Calculated properties

Crystal & Case & Method & Remark & Result \\
\hline
β-Si3N4(0001) (6.0 NH2/nm², 6.0 NH/nm²) & C atom (in a molecule with no bond to the surface; bonded to 4 C) of intact adsorbed dicobalt hexacarbonyl tert-butylacetylene, at a coverage of 0.67/nm² & PBEsol ΔSCF on r2SCAN+rVV10 geometries & not checked against measurements & core-level C 1s binding-energy shift (relative to C bonded to 4 C in gaseous CCTBA) -0.95 eV \\
a-Si2N2O whose surface holds 1.7 NH2, 3.4 OH and 3.4 NH per nm² & C atom (bonded to 2 H and 2 C; one of 2 alike) of intact adsorbed butanal, at a coverage of 0.85/nm² & HSE06 ΔSCF on r2SCAN+rVV10 geometries & not checked against measurements; one small patch, and a learned potential made the glass; the surface is metastable, as it has a lower form & core-level C 1s binding-energy shift (relative to C bonded to 2 H and 2 C in gaseous butanal, a mean over 2 such atoms) -0.92 eV \\
hydrogen-free diamond(100) (2×1) symmetric-dimer surface & C atom (in CH3; bonded to 3 H, and to C of the surface) of reacted SiMe3Cl (split into C2H6ClSi (on C) and CH3 (on C)), at a coverage of 0.99/nm² & PBEsol ΔSCF on r2SCAN+rVV10 geometries & not checked against measurements; other products may be lower & core-level C 1s binding-energy shift (relative to C bonded to 3 H and Si in gaseous SiMe3Cl) -0.38 eV \\
hydroxylated anatase TiO2(001) slab with 4.7 terminally bound OH per nm² of surface & C atom (in C11H18OTi; bonded to 3 H and C; one of 5 alike) of the adsorbed product of the step O-H* + O-Ti(C5Me5)(OMe)2* → (O)2Ti(C5Me5)(OMe)* + MeOH (earlier: Ti(C5Me5)(OMe)3 binds at O-H and loses OMe as MeOH), at a coverage of 0.78/nm² & PBEsol ΔSCF on r2SCAN+rVV10 geometries & not checked against measurements; the real surface's full reconstruction is left out; the product may have lower forms & core-level C 1s binding-energy shift (relative to C bonded to 3 H and C in gaseous Ti(C5Me5)(OMe)3) -0.06 eV \\
Ru(0001), with a quarter layer of O in hcp hollows (2×2) & C atom (bonded to 3 H and C; one of 2 alike) of intact adsorbed HNEt2, coverage 0.99 per nm² & PBEsol ΔSCF on r2SCAN+rVV10 geometries & not checked against measurements; the hole is probably overscreened in this small cell & core-level C 1s binding-energy shift (relative to C bonded to 3 H and C in gaseous HNEt2, after adding the adsorbate-free surface's work function) -0.72 eV \\
clean (-111)-oriented monoclinic HfO2 surface & C atom (bonded to 3 H and N; C-N 1.44 Å; one of 7 alike) of intact adsorbed Sn(NMe2)4, at a coverage of 0.76/nm² & PBEsol ΔSCF on r2SCAN+rVV10 geometries & not checked against measurements & core-level C 1s binding-energy shift (relative to C bonded to 3 H and N in gaseous Sn(NMe2)4) -0.80 eV \\
dried a-SiO2 with strained, exposed Si atoms and 1.4 free OH groups per nm² & C atom (in C4H10N; bonded to 3 H and C; one of 2 alike) of reacted SiH2(NEt2)2 (split into C4H12NSi (on O) and C4H10N (on Si)), at a coverage of 0.69/nm² & r2SCAN ΔSCF on r2SCAN+rVV10 geometries & not checked against measurements; one small patch, and a learned potential made the glass; the surface is metastable, as it has a lower form; other products may be lower & core-level C 1s binding-energy shift (relative to C bonded to 3 H and C in gaseous SiH2(NEt2)2) 0.02 eV \\
clean Ir(111) & C atom (bonded to H and 2 C, and to Ir of the surface; C-C 1.44 to 1.48 Å, C-surface Ir 2.21 Å) of intact adsorbed (1,3-cyclohexadiene)(methylcyclopentadienyl)iridium, at a coverage of 0.98/nm² & RPBE ΔSCF on r2SCAN+rVV10 geometries & not checked against measurements; partly dissociated, with a bond stretched by over 18% & core-level C 1s binding-energy shift (relative to C bonded to H, 2 C and Ir in gaseous Ir(MeCp)(chd), 1.42, 1.43 and 2.27 Å from its heavy neighbours, after adding the adsorbate-free surface's work function) -0.44 eV \\
clean Co(0001) & C atom (bonded to 3 H and Pt; one of 3 alike) of intact adsorbed Pt(MeCp)Me3, at a coverage of 1.19/nm² & r2SCAN ΔSCF on r2SCAN+rVV10 geometries & not checked against measurements; at best metastable, as a reacted form is lower; the hole is probably overscreened in this small cell; a charge-transfer final state, so the main line may lie higher & core-level C 1s binding-energy shift (relative to C bonded to 3 H and Pt in gaseous Pt(MeCp)Me3, after adding the adsorbate-free surface's work function) 0.06 eV; final-state (screening) part of the C 1s shift (relative to C bonded to 3 H and Pt in gaseous Pt(MeCp)Me3, after adding the adsorbate-free surface's work function) -1.77 eV \\
SiO2 on 4H-SiC(0001) and (000-1) (model 4) & C atom (bonded to 2 H at 1.09 to 1.10 Å and 2 C at 1.61 Å; bonded to the added H; 0.5 Å into the 4H-SiC from the interface at the Si face (0001) of 4H-SiC) at a regular C-C bond with added 2 H (charge 0; 0.6 Å into the 4H-SiC from the interface at the Si face (0001) of 4H-SiC) in a stack & HSE06 ΔSCF & atoms' shifts narrowly missed their lab check; one small model of the interface; the named bond stays whole, and another breaks & core-level C 1s binding-energy shift (relative to the same atom without the defect) -0.48 eV \\
4H-silicon carbide & vanadium on the Si site neighboring antisite C on the Si sublattice, 4H polytype, charge +1, on the Si site with 4 C at 1.88 to 1.89 Å and the Si site with 4 C at 1.89 to 1.90 Å, atom: C with 4 C at 1.66 to 1.67 Å, part of the defect & r2SCAN ΔSCF & such values missed their lab check & core-level C 1s binding-energy shift (relative to the mean over C's sites in the perfect crystal) 3.81 eV; initial-state part of the C 1s shift (relative to the mean over C's sites in the perfect crystal) 4.01 eV; final-state (screening) part of the C 1s shift (relative to the mean over C's sites in the perfect crystal) -0.20 eV \\
hydroxylated (0001) surface of wurtzite ZnO with 5.6 bridging OH groups per nm² & C atom (in C4H10Al; bonded to 3 H and C; 1.5 Å above the adsorbate-free surface's top heavy atom) of reacted AlEt3 (split into C4H10Al (on O) and C2H5 (on Zn)), at a coverage of 0.92/nm² & r2SCAN ΔSCF on r2SCAN+rVV10 geometries & not checked against measurements; the slab has an unscreened polarization field; other products may be lower & core-level C 1s binding-energy shift (relative to C bonded to 3 H and C in gaseous AlEt3) -2.22 eV; initial-state part of the C 1s shift (relative to C bonded to 3 H and C in gaseous AlEt3) -0.76 eV; final-state (screening) part of the C 1s shift (relative to C bonded to 3 H and C in gaseous AlEt3) -1.46 eV \\
clean CoSi2(111) surface with Si–Co–Si trilayer termination & C atom (bonded to 3 C and O) of intact adsorbed tBuOH, at a coverage of 0.91/nm² & r2SCAN ΔSCF on r2SCAN+rVV10 geometries & not checked against measurements & core-level C 1s binding-energy shift (relative to C bonded to O and 3 C in gaseous tBuOH, after adding the adsorbate-free surface's work function) 0.06 eV; initial-state part of the C 1s shift (relative to C bonded to O and 3 C in gaseous tBuOH, after adding the adsorbate-free surface's work function) 2.30 eV; final-state (screening) part of the C 1s shift (relative to C bonded to O and 3 C in gaseous tBuOH, after adding the adsorbate-free surface's work function) -2.24 eV \\
clean Pt(111) & C atom (in CH3In; bonded to 3 H and In) of reacted InMe3 (split into CH3In (on Pt) and 2 × CH3 (on Pt)), at a coverage of 0.94/nm² & RPBE ΔSCF on r2SCAN+rVV10 geometries & not checked against measurements; other products may be lower; a charge-transfer final state, so the main line may lie higher & core-level C 1s binding-energy shift (relative to C bonded to 3 H and In in gaseous InMe3, after adding the adsorbate-free surface's work function) -0.07 eV \\
hydroxylated α-Al2O3(1-102), with 4.1 terminal OH and 4.1 bridging OH per nm² & C atom (in C2H5S; bonded to 2 H, C and S) of reacted EtSH (split into C2H5S (on Al) and H (on O)), coverage 0.82 per nm² & PBEsol ΔSCF on r2SCAN+rVV10 geometries & not checked against measurements; other products may be lower & core-level C 1s binding-energy shift (relative to C bonded to 2 H, C and S in gaseous EtSH) -1.60 eV \\
clean W(110) & C atom (bonded to H and 2 C, and to 2 W of the surface) of intact adsorbed RuCp2, at a coverage of 0.88/nm² & PBEsol ΔSCF on r2SCAN+rVV10 geometries & not checked against measurements; partly dissociated, with a bond stretched by over 18% & core-level C 1s binding-energy shift (relative to C bonded to H, 2 C and Ru in gaseous RuCp2, after adding the adsorbate-free surface's work function) -0.72 eV \\
clean (-111)-oriented monoclinic ZrO2 surface & C atom (bonded to 3 H and N; C-N 1.46 Å) of intact adsorbed Zr(NMe2)4, at a coverage of 0.75/nm² & r2SCAN ΔSCF on r2SCAN+rVV10 geometries & not checked against measurements; at best metastable, as a reacted form is lower & core-level C 1s binding-energy shift (relative to C bonded to 3 H and N in gaseous Zr(NMe2)4, a mean over 8 such atoms) -0.20 eV; initial-state part of the C 1s shift (relative to C bonded to 3 H and N in gaseous Zr(NMe2)4, a mean over 8 such atoms) 1.21 eV; final-state (screening) part of the C 1s shift (relative to C bonded to 3 H and N in gaseous Zr(NMe2)4, a mean over 8 such atoms) -1.41 eV \\
clean bixbyite In2O3(111) surface & C atom (bonded to 3 F and C; one of 2 alike) of intact adsorbed hexafluoroacetylacetone (enol), at a coverage of 0.56/nm² & r2SCAN ΔSCF on r2SCAN+rVV10 geometries & not checked against measurements & core-level C 1s binding-energy shift (relative to C bonded to 3 F and C in gaseous Hhfac, a mean over 2 such atoms) -1.96 eV; initial-state part of the C 1s shift (relative to C bonded to 3 F and C in gaseous Hhfac, a mean over 2 such atoms) -0.83 eV; final-state (screening) part of the C 1s shift (relative to C bonded to 3 F and C in gaseous Hhfac, a mean over 2 such atoms) -1.13 eV \\
bare Si(100), with buckled dimers (p(2×2)) & C atom (bonded to 3 H and C) of intact adsorbed EtNH2, coverage 0.85 per nm² & r2SCAN ΔSCF on r2SCAN+rVV10 geometries & not checked against measurements & core-level C 1s binding-energy shift (relative to C bonded to 3 H and C in gaseous EtNH2) 0.27 eV; initial-state part of the C 1s shift (relative to C bonded to 3 H and C in gaseous EtNH2) 1.84 eV; final-state (screening) part of the C 1s shift (relative to C bonded to 3 H and C in gaseous EtNH2) -1.57 eV \\
amorphous Ta2O5 with a surface OH density of 4.7 nm⁻² & C atom (in C4H10AlO; bonded to 3 H and C; one of 2 alike) of the adsorbed product of the step O-H* + AlMe2(OiPr) → O-AlMe(OiPr)* + CH4, at a coverage of 0.79/nm² & PBEsol ΔSCF on r2SCAN+rVV10 geometries & not checked against measurements; one small patch, and a learned potential made the glass; the surface is metastable, as it has a lower form; the product may have lower forms & core-level C 1s binding-energy shift (relative to C bonded to 3 H and C in gaseous AlMe2(OiPr)) -0.99 eV \\
clean Cu(111) & C atom (bonded to 3 H and N; one of 3 alike) of intact adsorbed AlH3(NMe3), at a coverage of 1.14/nm² & RPBE ΔSCF on r2SCAN+rVV10 geometries & not checked against measurements; at best metastable, as a reacted form is lower; the hole is probably overscreened in this small cell; a charge-transfer final state, so the main line may lie higher & core-level C 1s binding-energy shift (relative to C bonded to 3 H and N in gaseous AlH3(NMe3), after adding the adsorbate-free surface's work function) -0.33 eV \\
clean (110) surface of InP & C atom (bonded to 3 H and Si; one of 3 alike) of intact adsorbed SiMe3(NMe2), at a coverage of 0.68/nm² & HSE06 ΔSCF on r2SCAN+rVV10 geometries & not checked against measurements & core-level C 1s binding-energy shift (relative to C bonded to 3 H and Si in gaseous SiMe3(NMe2)) -0.21 eV \\
clean (10-10) surface of GaN & C atom (bonded to 2 H, C and S) of intact adsorbed EtSH, at a coverage of 1.01/nm² & r2SCAN ΔSCF on r2SCAN+rVV10 geometries & not checked against measurements; at best metastable, as a reacted form is lower & core-level C 1s binding-energy shift (relative to C bonded to 2 H, C and S in gaseous EtSH) -0.44 eV; initial-state part of the C 1s shift (relative to C bonded to 2 H, C and S in gaseous EtSH) 1.16 eV; final-state (screening) part of the C 1s shift (relative to C bonded to 2 H, C and S in gaseous EtSH) -1.60 eV \\
clean Mo(110) & C atom (in C10H9Ni; bonded to H, 2 C and Ni; one of 4 alike) of reacted NiCp2 (split into C10H9Ni (on Mo) and H (on Mo)), at a coverage of 0.89/nm² & PBEsol ΔSCF on r2SCAN+rVV10 geometries & not checked against measurements; other products may be lower & core-level C 1s binding-energy shift (relative to C bonded to 4 H in gaseous CH4, after adding the adsorbate-free surface's work function) -1.86 eV \\